DFT results

* MgHgTe₂ (100) surface (space group Pmn2₁), 11.5 Å slab: HISS+SOC calculated bandgap energy 2.09 eV
* YNi₂Al₂ (100) surface (space group I4/mmm), 5.9 Å slab: DFT-PBEsol calculated bandgap energy 0.00 eV